Simulation summary

Within DFT (r2SCAN), ordered ZrAs$_{0.2}$P$_{0.8}$ (Immm, #71) is found to have a free-carrier plasma frequency of 5.77 eV, a root-mean-square Fermi velocity of 7.17 ×10⁵ m/s, a ρ$_{0λ}$ product of 11.2 ×10⁻¹⁶ Ω m², a minimum plasma frequency of 5.18 eV, a maximum plasma frequency of 6.38 eV and a resistivity × MFP along the best axis of 9.39 ×10⁻¹⁶ Ω m².

Within DFT (r2SCAN), ScRhPtCu (Pmmm, #47) is found to have a free-carrier plasma frequency of 4.61 eV, a root-mean-square Fermi velocity of 4.97 ×10⁵ m/s, a ρ$_{0λ}$ product of 12.1 ×10⁻¹⁶ Ω m², a minimum plasma frequency of 3.82 eV, a maximum plasma frequency of 5.04 eV and a resistivity × MFP along the best axis of 10.5 ×10⁻¹⁶ Ω m².

Within DFT (r2SCAN), Li$_{4}$Cu$_{3}$O$_{6}$ (Cm, #8) is found to have a free-carrier plasma frequency of 0.71 eV, a root-mean-square Fermi velocity of 1.06 ×10⁵ m/s, a ρ$_{0λ}$ product of 113 ×10⁻¹⁶ Ω m², a minimum plasma frequency of 0.20 eV, a maximum plasma frequency of 0.87 eV and a resistivity × MFP along the best axis of 70.6 ×10⁻¹⁶ Ω m².

MgRhPt$_{2}$ (Cmmm, #65) was studied in DFT (r2SCAN), where its free-carrier plasma frequency equals 7.05 eV, its root-mean-square Fermi velocity equals 6.24 ×10⁵ m/s, its ρ$_{0λ}$ product equals 6.44 ×10⁻¹⁶ Ω m², its minimum plasma frequency equals 6.21 eV, its maximum plasma frequency equals 7.94 eV and its resistivity × MFP along the best axis equals 5.21 ×10⁻¹⁶ Ω m².

Within DFT (r2SCAN), Y$_{8}$Ag$_{2}$In (C2/m, #12) is found to have a free-carrier plasma frequency of 1.41 eV, a root-mean-square Fermi velocity of 1.99 ×10⁵ m/s, a ρ$_{0λ}$ product of 53.6 ×10⁻¹⁶ Ω m², a minimum plasma frequency of 1.28 eV, a maximum plasma frequency of 1.58 eV and a resistivity × MFP along the best axis of 45.3 ×10⁻¹⁶ Ω m².

Nb$_{6}$Mo$_{5}$Ga (Immm, #71) was studied in DFT (r2SCAN), where its free-carrier plasma frequency equals 4.33 eV, its root-mean-square Fermi velocity equals 4.62 ×10⁵ m/s, its ρ$_{0λ}$ product equals 13.0 ×10⁻¹⁶ Ω m², its minimum plasma frequency equals 4.08 eV, its maximum plasma frequency equals 4.51 eV and its resistivity × MFP along the best axis equals 11.4 ×10⁻¹⁶ Ω m².

Within DFT (r2SCAN), Mg$_{2}$RuSi (P6$_{3}$/mmc, #194) is found to have a free-carrier plasma frequency of 5.25 eV, a root-mean-square Fermi velocity of 5.55 ×10⁵ m/s, a ρ$_{0λ}$ product of 11.4 ×10⁻¹⁶ Ω m², a minimum plasma frequency of 3.04 eV, a maximum plasma frequency of 6.06 eV and a resistivity × MFP along the best axis of 9.58 ×10⁻¹⁶ Ω m².

Sc$_{2}$AlB$_{6}$ (P6/mmm, #191) was studied in DFT (r2SCAN), where its free-carrier plasma frequency equals 4.55 eV, its root-mean-square Fermi velocity equals 5.74 ×10⁵ m/s, its ρ$_{0λ}$ product equals 15.1 ×10⁻¹⁶ Ω m², its minimum plasma frequency equals 3.82 eV, its maximum plasma frequency equals 5.73 eV and its resistivity × MFP along the best axis equals 9.46 ×10⁻¹⁶ Ω m².

Y8FeGa2 (C2/m) was studied in DFT (r2SCAN), where its free-carrier plasma frequency equals 1.92 eV, its root-mean-square Fermi velocity equals 2.16 ×10⁵ m/s, its ρ$_{0λ}$ product equals 30.9 ×10⁻¹⁶ Ω m², its minimum plasma frequency equals 1.67 eV, its maximum plasma frequency equals 2.12 eV and its resistivity × MFP along the best axis equals 25.7 ×10⁻¹⁶ Ω m².

Within DFT (r2SCAN), Y$_{2}$Cu$_{3}$Ga$_{6}$ (P$\bar{6}$2m, #189) is found to have a free-carrier plasma frequency of 4.07 eV, a root-mean-square Fermi velocity of 4.66 ×10⁵ m/s, a ρ$_{0λ}$ product of 15.6 ×10⁻¹⁶ Ω m², a minimum plasma frequency of 3.34 eV, a maximum plasma frequency of 5.22 eV and a resistivity × MFP along the best axis of 8.77 ×10⁻¹⁶ Ω m².

Within DFT (r2SCAN), ZrTaMnFe (F$\bar{4}$3m, #216) is found to have a free-carrier plasma frequency of 2.64 eV, a root-mean-square Fermi velocity of 3.36 ×10⁵ m/s and a ρ$_{0λ}$ product of 26.0 ×10⁻¹⁶ Ω m².

V$_{3}$MnRu$_{4}$ (Pmmm, #47) was studied in DFT (r2SCAN), where its free-carrier plasma frequency equals 3.00 eV, its root-mean-square Fermi velocity equals 2.64 ×10⁵ m/s, its ρ$_{0λ}$ product equals 15.5 ×10⁻¹⁶ Ω m², its minimum plasma frequency equals 1.87 eV, its maximum plasma frequency equals 3.49 eV and its resistivity × MFP along the best axis equals 11.3 ×10⁻¹⁶ Ω m².

Within DFT (r2SCAN), CrMnCo$_{2}$ (I4/mmm, #139) is found to have a free-carrier plasma frequency of 3.06 eV, a root-mean-square Fermi velocity of 2.45 ×10⁵ m/s, a ρ$_{0λ}$ product of 14.2 ×10⁻¹⁶ Ω m², a minimum plasma frequency of 1.44 eV, a maximum plasma frequency of 3.60 eV and a resistivity × MFP along the best axis of 10.4 ×10⁻¹⁶ Ω m².

Within DFT (r2SCAN), LaPd$_{5}$ (P6/mmm, #191) is found to have a free-carrier plasma frequency of 3.88 eV, a root-mean-square Fermi velocity of 3.11 ×10⁵ m/s, a ρ$_{0λ}$ product of 12.1 ×10⁻¹⁶ Ω m², a minimum plasma frequency of 3.60 eV, a maximum plasma frequency of 4.38 eV and a resistivity × MFP along the best axis of 8.56 ×10⁻¹⁶ Ω m².

La$_{3}$As$_{2}$O (Pnma, #62) was studied in r2SCAN+rVV10, where its free-carrier plasma frequency equals 1.98 eV, its root-mean-square Fermi velocity equals 2.65 ×10⁵ m/s, its ρ$_{0λ}$ product equals 35.6 ×10⁻¹⁶ Ω m², its minimum plasma frequency equals 1.05 eV, its maximum plasma frequency equals 2.90 eV and its resistivity × MFP along the best axis equals 17.6 ×10⁻¹⁶ Ω m².

Within DFT (r2SCAN), La$_{3}$IrGa (P$\bar{1}$, #2) is found to have a free-carrier plasma frequency of 2.21 eV, a root-mean-square Fermi velocity of 2.71 ×10⁵ m/s, a ρ$_{0λ}$ product of 29.5 ×10⁻¹⁶ Ω m², a minimum plasma frequency of 1.80 eV, a maximum plasma frequency of 2.51 eV and a resistivity × MFP along the best axis of 23.3 ×10⁻¹⁶ Ω m².

EuZn$_{2}$Ge$_{2}$ (I4/mmm, #139) was studied in DFT (r2SCAN), where its free-carrier plasma frequency equals 3.55 eV, its root-mean-square Fermi velocity equals 5.60 ×10⁵ m/s, its ρ$_{0λ}$ product equals 24.8 ×10⁻¹⁶ Ω m², its minimum plasma frequency equals 3.41 eV, its maximum plasma frequency equals 3.61 eV and its resistivity × MFP along the best axis equals 23.6 ×10⁻¹⁶ Ω m².

Nb$_{3}$W$_{13}$ (Amm2, #38) was studied in DFT (r2SCAN), where its free-carrier plasma frequency equals 6.33 eV, its root-mean-square Fermi velocity equals 8.26 ×10⁵ m/s, its ρ$_{0λ}$ product equals 11.5 ×10⁻¹⁶ Ω m², its minimum plasma frequency equals 6.30 eV, its maximum plasma frequency equals 6.34 eV and its resistivity × MFP along the best axis equals 11.4 ×10⁻¹⁶ Ω m².

Within DFT (r2SCAN), Au2In3 (P63/mmc) is found to have a free-carrier plasma frequency of 6.42 eV, a root-mean-square Fermi velocity of 9.86 ×10⁵ m/s, a ρ$_{0λ}$ product of 12.5 ×10⁻¹⁶ Ω m², a minimum plasma frequency of 5.44 eV, a maximum plasma frequency of 6.86 eV and a resistivity × MFP along the best axis of 11.5 ×10⁻¹⁶ Ω m².

MnIn$_{2}$PaO$_{6}$ (R3, #146) was studied in r2SCAN+U, where its free-carrier plasma frequency equals 1.42 eV, its root-mean-square Fermi velocity equals 1.42 ×10⁵ m/s, its ρ$_{0λ}$ product equals 87.2 ×10⁻¹⁶ Ω m², its minimum plasma frequency equals 1.39 eV, its maximum plasma frequency equals 1.47 eV and its resistivity × MFP along the best axis equals 82.4 ×10⁻¹⁶ Ω m².

Within r2SCAN+rVV10, kagome potassium vanadium antimonide is found to have a free-carrier plasma frequency of 2.56 eV, a root-mean-square Fermi velocity of 4.49 ×10⁵ m/s, a ρ$_{0λ}$ product of 35.0 ×10⁻¹⁶ Ω m², a minimum plasma frequency of 0.84 eV, a maximum plasma frequency of 3.07 eV and a resistivity × MFP along the best axis of 24.3 ×10⁻¹⁶ Ω m².

Within DFT (r2SCAN), SrCaRh$_{2}$Zn (Imm2, #44) is found to have a free-carrier plasma frequency of 3.56 eV, a root-mean-square Fermi velocity of 5.10 ×10⁵ m/s, a ρ$_{0λ}$ product of 20.9 ×10⁻¹⁶ Ω m², a minimum plasma frequency of 2.90 eV, a maximum plasma frequency of 4.03 eV and a resistivity × MFP along the best axis of 16.9 ×10⁻¹⁶ Ω m².

RbFeVSe3 (P21/m) was studied in DFT (r2SCAN), where its free-carrier plasma frequency equals 1.06 eV, its root-mean-square Fermi velocity equals 2.06 ×10⁵ m/s, its ρ$_{0λ}$ product equals 103 ×10⁻¹⁶ Ω m², its minimum plasma frequency equals 0.15 eV, its maximum plasma frequency equals 1.77 eV and its resistivity × MFP along the best axis equals 37.8 ×10⁻¹⁶ Ω m².

LaZrCu$_{10}$ (Pmmm, #47) was studied in DFT (r2SCAN), where its free-carrier plasma frequency equals 4.19 eV, its root-mean-square Fermi velocity equals 3.73 ×10⁵ m/s, its ρ$_{0λ}$ product equals 11.4 ×10⁻¹⁶ Ω m², its minimum plasma frequency equals 3.48 eV, its maximum plasma frequency equals 5.24 eV and its resistivity × MFP along the best axis equals 7.83 ×10⁻¹⁶ Ω m².

Within DFT (r2SCAN), Y5Rh2Au2 (Cmce) is found to have a free-carrier plasma frequency of 2.58 eV, a root-mean-square Fermi velocity of 2.87 ×10⁵ m/s, a ρ$_{0λ}$ product of 22.8 ×10⁻¹⁶ Ω m², a minimum plasma frequency of 2.08 eV, a maximum plasma frequency of 3.10 eV and a resistivity × MFP along the best axis of 17.3 ×10⁻¹⁶ Ω m².

Y$_{2}$ScRu (Imm2, #44) was studied in DFT (r2SCAN), where its free-carrier plasma frequency equals 3.26 eV, its root-mean-square Fermi velocity equals 3.40 ×10⁵ m/s, its ρ$_{0λ}$ product equals 16.6 ×10⁻¹⁶ Ω m², its minimum plasma frequency equals 2.59 eV, its maximum plasma frequency equals 3.64 eV and its resistivity × MFP along the best axis equals 12.6 ×10⁻¹⁶ Ω m².

Nb$_{2}$CuZn (P4/mmm, #123) was studied in DFT (r2SCAN), where its free-carrier plasma frequency equals 5.48 eV, its root-mean-square Fermi velocity equals 4.56 ×10⁵ m/s, its ρ$_{0λ}$ product equals 8.25 ×10⁻¹⁶ Ω m², its minimum plasma frequency equals 4.44 eV, its maximum plasma frequency equals 5.94 eV and its resistivity × MFP along the best axis equals 6.90 ×10⁻¹⁶ Ω m².

Within DFT (r2SCAN), La$_{3}$ZrP$_{5}$ (P6$_{3}$/mcm, #193) is found to have a free-carrier plasma frequency of 3.30 eV, a root-mean-square Fermi velocity of 6.23 ×10⁵ m/s, a ρ$_{0λ}$ product of 31.9 ×10⁻¹⁶ Ω m², a minimum plasma frequency of 1.86 eV, a maximum plasma frequency of 5.07 eV and a resistivity × MFP along the best axis of 16.1 ×10⁻¹⁶ Ω m².

Within DFT (r2SCAN), VIr$_{3}$Ga$_{2}$ (P4/mmm, #123) is found to have a free-carrier plasma frequency of 4.63 eV, a root-mean-square Fermi velocity of 5.58 ×10⁵ m/s, a ρ$_{0λ}$ product of 14.4 ×10⁻¹⁶ Ω m², a minimum plasma frequency of 4.28 eV, a maximum plasma frequency of 5.27 eV and a resistivity × MFP along the best axis of 11.3 ×10⁻¹⁶ Ω m².

CaPd5P2 (Immm) was studied in DFT (r2SCAN), where its free-carrier plasma frequency equals 3.25 eV, its root-mean-square Fermi velocity equals 3.23 ×10⁵ m/s, its ρ$_{0λ}$ product equals 17.0 ×10⁻¹⁶ Ω m², its minimum plasma frequency equals 2.80 eV, its maximum plasma frequency equals 3.91 eV and its resistivity × MFP along the best axis equals 12.5 ×10⁻¹⁶ Ω m².

Within DFT (r2SCAN), CoSnAs (P2$_{1}$/c, #14) is found to have a free-carrier plasma frequency of 3.10 eV, a root-mean-square Fermi velocity of 3.80 ×10⁵ m/s, a ρ$_{0λ}$ product of 21.1 ×10⁻¹⁶ Ω m², a minimum plasma frequency of 2.34 eV, a maximum plasma frequency of 3.50 eV and a resistivity × MFP along the best axis of 16.7 ×10⁻¹⁶ Ω m².

Within DFT (r2SCAN), YMgInGe2 (P3m1) is found to have a free-carrier plasma frequency of 1.33 eV, a root-mean-square Fermi velocity of 4.12 ×10⁵ m/s, a ρ$_{0λ}$ product of 126 ×10⁻¹⁶ Ω m², a minimum plasma frequency of 1.25 eV, a maximum plasma frequency of 1.48 eV and a resistivity × MFP along the best axis of 111 ×10⁻¹⁶ Ω m².